Calculated properties

the second transition state in the aqueous cleavage of the In-O bond of In(OH)2(H2O)-OGa(OH)2(H2O) (a cluster model of an oxide of In, Ga, Zn or Sn, such as IGZO or ITO) by HF2⁻, 3 further explicit waters, etchant at 1 mol/L, a path on which the metal first binds the new group; at this point: In-F forms
functional: ωB97M-V/SMD//B3LYP-D4
In-F WBO (bond being formed): 0.17